First-principles data

We ran r2SCAN on an O atom (bonded to 1 In and 2 Ga; 2.65 Å from the defect) at interstitial H (charge -1; as H on metal; nearest metals Ga at 1.5 Å, Ga at 2.4 Å, Ga at 2.8 Å, Ga at 3.1 Å and Ga at 3.3 Å) in non-crystalline In–Ga–Zn oxide with [In]:[Ga]:[Zn] = 2:3:1 (remark: such values missed their lab check; a learned potential made the glass; usually not the lowest form at this charge; includes a lasting rearrangement of the glass) and found that its ¹⁷O quadrupolar coupling constant C_Q is 4.76 MHz and its asymmetry parameter of the nuclear quadrupole interaction is 0.34.

When an O atom (bonded to 2 In and 2 Ga; 3.70 Å from the defect) at interstitial H (charge -1; as H on metal; nearest metals Ga at 1.6 Å, Zn at 1.8 Å, Ga at 2.8 Å, Ga at 2.9 Å and Ga at 3.0 Å) in non-crystalline In–Ga–Zn oxide with [In]:[Ga]:[Zn] = 1:4:1 is calculated with r2SCAN (remark: such values missed their lab check; a learned potential made the glass; usually not the lowest form at this charge), the ¹⁷O quadrupolar coupling constant C_Q is -1.72 MHz and the asymmetry parameter of the nuclear quadrupole interaction is 0.15.

We ran r²SCAN+rVV10 on the tetragonal polymorph of ZrO2 (P42/nmc) with 12.5% of its cation sites taken by La and 6.25% by Mo (relaxed lattice parameters and positions (zero stress), one Zr26La4Mo2O64 SQS, no configurational averaging) (remark: this method missed its lab check; the tetragonal cell is distorted, and is tetragonal only on average) and found that its one third of the trace of the static dielectric tensor at fixed strain is 46.8, its smallest principal static relative permittivity, strain-clamped is 23.1, its middle principal static relative permittivity at fixed strain is 45.5 and its highest principal static k value at fixed strain is 71.8.

We ran HSE06 on r²SCAN geometries on an O atom (bonded to 2 In and 1 Zn at 1.92 to 2.13 Å) in amorphous In-Zn-O with In:Zn = 1:1 (quenched sample no. 7, free of defects) (remark: such values missed their lab check; a learned potential made the glass) and found that its ¹⁷O quadrupolar coupling constant C_Q is 5.54 MHz.

We ran r²SCAN+rVV10 on one Ar atom in amorphous MgAl2O4 (at one cell's bottleneck, in a ring of 4 Al, 1 Mg and 5 O atoms, centred 1.12 Å from the nearest atom of the undisturbed glass, closest contact Ar to Al 2.24 Å, at the transition state) (remark: a learned potential made the glass; bonds of the glass change; a lower path may be missing) and found that its Bader charge on Ar is -0.07 e, its max. atomic displ. (host atoms) is 2.99 Å, its strain energy of the glass network is 1.82 eV and its ΔE_strain remaining in the host after gas removal is 0.79 eV.

When the reaction N2H4* + F* → NH2NH* + HF* on Rh(111) precovered with 9.9 F per nm² (periodic surface cell of 1.01 square nanometres) is calculated with rev-vdW-DF2 (remark: not checked against measurements; an adsorbed state may be short-lived), the ΔE_rxn (species adsorbed separately) is -0.15 eV.

When an intermediate of the gas-phase reaction Ru(C2H5)Cp(CO)2 + SiH3OH → Ru(OSiH3)Cp(CO)2 + C2H6 (singlet, in which the incoming O or N is bound to a CO's carbon; second reactant: a molecular model of a lone silanol, in its smallest model; surface modeled: silica) is calculated with ωB97X-D3(BJ), the hydrogen–carbon distance for the bond that the reaction forms is 1.15 Å and the MBO of the H–C bond that forms in the reaction is 0.78.

We ran r2SCAN on Si diffusion along the Σ3 (111)[1-10] symmetric tilt grain boundary in fcc Ir (remark: this method missed its lab check) and found that its segregation energy, E_seg, with respect to the most stable bulk site in Ir (negative for attraction) is -0.12 eV.